Computed values

r²SCAN with HSE06 band edges run on Si, substitutional Cl (Cl_{Si}) finished: lowest stable charge = 0.00 e
HSE06 run on HfZrO4 (space group Cmmm), interstitial B (remark: a lower state may be missing; the carriers may be the host's own; a charge may not be stable; a further charge may be stable; this method missed its lab check) finished: lowest stable charge = -5 e
HSE06 run on sinoite (Si2ON2), Zn at the Si position (Zn_{Si}) finished: lowest stable charge = -2 e
r²SCAN with HSE06 band edges run on hexagonal La2O3 (space group P-3m1), Ru at the La position (Ru_{La}) (remark: a further charge may be stable) finished: lowest stable charge = -3 e
r²SCAN with HSE06 band edges run on magnesium oxide (MgO), N interstitial defect (N_{i}) (remark: a lower state may be missing; the guest may have taken a host atom's site; a charge may not be stable; a further charge may be stable) finished: lowest stable charge = -3 e
HSE06 run on hexagonal BN, Ce at the B position (Ce_{B}) (remark: a charge may not be stable; not checked against measurements) finished: lowest stable charge = -2 e
DD-RSH-CAM run on scandium aluminum nitride (ScAl7N8) (space group Cm), Fe at the Al position (Fe_{Al}), an ordered alloy, on the 2a site with 4 N neighbours at a mean 1.91 Å (remark: this method missed its lab check) finished: lowest stable charge = -1 e
HSE06 run on 2H-WSe2 (space group P63/mmc), Er on W's site (remark: a charge may not be stable; not checked against measurements) finished: lowest stable charge = -3 e
HSE06 run on indium phosphide (InP), Si interstitial defect (Si_{i}) (remark: a lower state may be missing; the guest may have taken a host atom's site; a further charge may be stable; this method missed its lab check) finished: lowest stable charge = 0.00 e
DD-RSH-CAM run on HfO2 (space group Pca21), interstitial As (remark: a lower state may be missing; the guest may have taken a host atom's site; this method missed its lab check) finished: lowest stable charge = -3 e
HSE06 run on zinc-blende GaP (space group F-43m), Ru on Ga's site (remark: a charge may not be stable) finished: lowest stable charge = -2 e
r²SCAN with HSE06 band edges run on α-Si3N4 (space group P31c), interstitial Pt (remark: a lower state may be missing; a charge may not be stable; a further charge may be stable; the carriers may be the host's own) finished: lowest stable charge = -4 e
r²SCAN with HSE06 band edges run on rutile MgF2, Si interstitial defect (Si_{i}) (remark: a lower state may be missing; a charge may not be stable) finished: lowest stable charge = -3 e
r²SCAN+rVV10 with HSE06 band edges run on monoclinic As2Se3, Zn at the As position (Zn_{As}), on the 4e site with 3 Se neighbours at a mean 2.42 Å (remark: a further charge may be stable; this method missed its lab check) finished: lowest stable charge = -1 e
DD-RSH-CAM run on zinc blende CdS, W at the Cd position (W_{Cd}) (remark: a further charge may be stable) finished: lowest stable charge = 0.00 e
DD-RSH-CAM run on monoclinic ZrO2, Co at the Zr position (Co_{Zr}) (remark: a further charge may be stable; this method missed its lab check) finished: lowest stable charge = -2 e